the tetragonal SrZnF4(112)/tetragonal TeO2(110) heterointerface was studied in r2SCAN+rVV10 with HSE06 band edges, where its valence band step from the substrate to the film equals -3.00 eV and its conduction band step from the substrate to the film equals 0.529 eV.
Within r2SCAN+rVV10 with HSE06 band edges, the tetragonal SrWO4(001)/tetragonal SnO(001) heterointerface is found to have a valence band step from the substrate to the film of -3.84 eV and a conduction band step from the substrate to the film of 1.87 eV.
Within r2SCAN+rVV10 with HSE06 band edges, Fm-3m MgO(100) on I-42m Cu2HgSiTe4(001) is found to have a valence band step from the substrate to the film of -2.78 eV and a conduction band step from the substrate to the film of 3.22 eV.
the tetragonal ZnIn2Se4(100)/cubic ZnSe(100) heterointerface, fit 2 was studied in r2SCAN+rVV10 with HSE06 band edges, where its valence band step from the substrate to the film equals -0.126 eV and its conduction band step from the substrate to the film equals -0.652 eV.
the tetragonal WO3(001)/cubic Cs2TeBr6(100) heterointerface was studied in r2SCAN+rVV10 with HSE06 band edges, where its valence band step from the substrate to the film equals -2.16 eV and its conduction band step from the substrate to the film equals -2.93 eV.
Within r2SCAN+rVV10 with HSE06 band edges, the hexagonal MnTe(11-20)/tetragonal HfO2(101) heterointerface is found to have a valence band step from the substrate to the film of 4.07 eV and a conduction band step from the substrate to the film of -1.17 eV.
the cubic YN(100)/cubic LaAlO3(100) heterointerface was studied in r2SCAN+rVV10 with HSE06 band edges, where its valence band step from the substrate to the film equals 3.02 eV and its conduction band step from the substrate to the film equals -0.781 eV.
Within r2SCAN+rVV10 with HSE06 band edges, the hexagonal AlN(10-10)/hexagonal LiO(10-10) heterointerface is found to have a valence band step from the substrate to the film of 0.124 eV and a conduction band step from the substrate to the film of 1.41 eV.